Calculated properties

Crystal & Space group & System & Functional & Remark & Result \\
\hline
Ta2C & P-3m1 & interstitial Zn & r2SCAN & - & Bader charge on Zn -1.32 e; Zn site moment, m(Zn) 0 Bohr magnetons; trace of the relaxation volume tensor 16.9 Å3; minimum Zn-Ta distance 2.36 Å; minimum Zn-C distance 2.52 Å \\
bare zinc-blende ZnS(110) & - & surface Zn atom (bonded to 3 S, and to O of the adsorbate; 0.3 Å below the adsorbate-free surface's top heavy atom) beside intact adsorbed acetylacetone (enol), 0.82 nm⁻² coverage & r2SCAN on r2SCAN+rVV10 geometries & - & Bader charge on Zn in the ground state 1.00 e; Q$_{Bader}$ of Zn (final state, incl. core-hole charge) 1.50 e \\
Ge(100)-(2×1), with one OH and one H on each dimer, and every OH on the same side of the row & - & Zn atom (in C2H5Zn; bonded to C, and to 2 O of the surface) of reacted ZnEt2 (split into C2H6OZn (with OH from the slab, on O) and C2H5 (on Ge)), coverage 0.78 per nm² & r2SCAN on r2SCAN+rVV10 geometries & other products may be lower & Bader charge on Zn in the ground state 0.99 e; Q$_{Bader}$ of Zn (final state, incl. core-hole charge) 1.55 e; gain in QTAIM electron population of the adsorbate due to the core hole (exaggerates the charge transfer) 0.25 \\
sphalerite zinc selenide & - & defect pair of a Cl atom occupying a Se lattice site and a H interstitial, q = 0 & r2SCAN & - & Zn Bader charge (mean of 2 atoms, 2.0 Å from defect centre) 0.85 e; Zn Bader charge (mean of 2 atoms, 3.1 Å from defect centre) 0.86 e; Se Bader charge (mean of 4 atoms, 3.7 Å from defect centre) -0.79 e; Se Bader charge (mean of 2 atoms, 4.0 Å from defect centre) -0.80 e; Zn Bader charge (mean of 2 atoms, 4.2 Å from defect centre) 0.80 e; Se Bader charge (mean of 4 atoms, 4.6 Å from defect centre) -0.79 e \\
bixbyite indium oxide & Ia$\bar{3}$, cubic & defect pair of a Zn atom occupying an In lattice site and a Zn atom occupying an In lattice site, charge 0, on the In site with 6 O at 2.13 to 2.23 Å, atom: Zn with 6 O at 2.02 to 2.33 Å, part of the defect & r2SCAN & - & ground-state Bader charge of Zn 1.35 e \\
cubic niobium carbide & Fm$\bar{3}$m, cubic & Zn diffusion via vacancies, substituting for C, as a complex with a vacant C site & r2SCAN & - & Bader charge on Zn at the saddle point -0.53 e; m_Zn at the TS 0 Bohr magnetons; relaxation volume at the saddle point 14.5 Å3; minimum Zn-C distance at the transition state 2.03 Å; minimum Zn-Nb distance at the transition state 2.43 Å \\
hydroxylated wurtzite ZnO(0001), with 5.6 bridging OH per nm² & - & surface Zn atom (bonded to 3 O, and to Br of the adsorbate; 1.1 Å below the adsorbate-free surface's top heavy atom; one of 2 alike) beside the adsorbed product of the step O-H* + SnBr4 → O-SnBr3* + HBr, coverage 0.92 per nm² & r2SCAN on r2SCAN+rVV10 geometries & the slab has an unscreened polarization field; the product may have lower forms & Bader charge on Zn in the ground state 1.28 e; Q$_{Bader}$ of Zn (final state, incl. core-hole charge) 1.84 e \\
hexagonal niobium diboride & P6/mmm, hexagonal & Zn diffusion via vacancies, substituting for Nb, as a complex with a vacant Nb site & r2SCAN & - & Bader charge on Zn at the saddle point 0.60 e; m_Zn at the TS 0.06 Bohr magnetons; relaxation volume at the saddle point 1.9 Å3; minimum Zn-B distance at the transition state 2.20 Å; minimum Zn-Nb distance at the transition state 2.54 Å \\
CuAu-I ordered GaInAs$_2$ & - & defect pair of a Zn atom occupying a Ga lattice site and a vacant As site, In and Ga in alternate (001) planes (the real alloy is mostly random), charge +2, atom: Zn with 3 As at 2.39 to 2.40 Å, part of the defect & r2SCAN & - & ground-state Bader charge of Zn 0.54 e \\
hexagonal titanium silicon carbide & P6$_3$/mmc, hexagonal & Zn atom occupying a C lattice site & r2SCAN & - & Bader charge on Zn -1.00 e; Zn site moment, m(Zn) 0 Bohr magnetons; trace of the relaxation volume tensor 12.9 Å3; minimum Zn-Ti distance 2.31 Å \\
Zn_Ta substitutional defect in amorphous Ni$_{50}$Ta$_{50}$ & - & arithmetic mean over sites & r2SCAN & a learned potential made the glass & Bader charge on the Zn atom -0.21 e; Bader atomic volume of Zn 13.4 Å3; m_Zn 0 Bohr magnetons; NN distance around Zn 2.41 Å \\
an extra Zn atom in amorphous Ru46W28N26 & - & relaxed from the largest voids, mean over sites & r2SCAN & a learned potential made the glass & Zn Bader charge in the transition state for the lowest-barrier migration hop 0.56 e; atoms-in-molecules (AIM) volume of Zn at the saddle of the easiest diffusion jump 11.4 Å3; local moment on the Zn atom at the top of the lowest migration barrier 0 Bohr magnetons; shortest interatomic distance to Zn at the saddle point of the minimum-barrier jump 2.13 Å \\